Calculated properties

barium copper oxide (BaCuO2) in Cmcm, #63, (110) surface plane, top layer Ba, then O, from the bulk band edges by hybrid DFT (HSE06) -> ionization energy 3.77 eV
BaSi2O2N2 in Pbcn, N on Si's site by r2SCAN with HSE06 band edges -> (1-/1+) transition level above the valence band 2.44 eV, (1-/1+) transition level below the conduction band 2.00 eV, (2-/1-) double acceptor level above the valence band 3.34 eV, (2-/1-) double acceptor level below the conduction band 1.10 eV, (3-/2-) triple acceptor level above the valence band 4.42 eV, (3-/2-) triple acceptor level below the conduction band 0.02 eV
Ca4ZrTi3Si4O20(01-1) slab in P-1, #2, top layer O, then O and Ca2Si2O2, from the bulk band edges by DFT (r2SCAN) -> electron affinity χ 4.36 eV
hexagonal La2O3, defect pair of a Ge atom occupying a La lattice site and a N atom occupying an O lattice site by DFT (r2SCAN) (remark: the host may rearrange around Ge_La–N_O(-2)) -> (2-/0) transition level above the valence band 2.92 eV
YOF in R-3m, Fe migration by the vacancy mechanism, rhombohedral, on Y's site, paired with a vacancy of Y, charge -3, unpaired electrons: 5 by hybrid DFT (HSE06) -> migration energy in the (0 0 1) plane 3.07 eV, maximum E_saddle among steps that move the dopant 2.50 eV
magnesium zinc selenide (Mg3ZnSe4) in P-43m, #215, H at an interstitial site by hybrid DFT (HSE06) -> (1-/1+) transition level above the valence band 1.98 eV, (1-/1+) transition level below the conduction band 1.27 eV
LiH in Fm-3m, interstitial H, in the growth that favours it most by r2SCAN with HSE06 band edges -> charge-state +1 formation energy (E_F at the VB maximum) -0.20 eV, charge-state -1 formation energy (E_F at the VB maximum) 5.37 eV
silver indium gallium oxide (Ag2InGaO4) in P-3m1, #164, Mg atom occupying an In lattice site by r2SCAN with HSE06 band edges -> number of unpaired electrons per defect of charge 0 1, number of unpaired electrons per defect of charge -1 0.00
Li(O2)4 in R-3m, (11-20) surface, ending in half a plane of O over LiO4 by r2SCAN+rVV10 -> WF 4.76 eV
gallium aluminum nitride (Ga3AlN4) in P-43m, #215, (110) surface plane, top layer Ga2N2, then GaAlN2, from the bulk band edges by hybrid DFT (HSE06) -> electron affinity χ 3.08 eV
hexagonal BN, defect pair of a Mg atom occupying a B lattice site and H at an interstitial site by hybrid DFT (HSE06) (remark: shallow levels aren't counted) -> maximum stable charge 1 e, lower limit of the stable charge-state range -2 e
barium silver arsenide (BaAgAs) in P63/mmc, #194, Sr atom occupying an Ag lattice site by hybrid DFT (HSE06) -> (0/1+) donor level above the valence band 0.69 eV, (0/1+) donor level below the conduction band 0.00 eV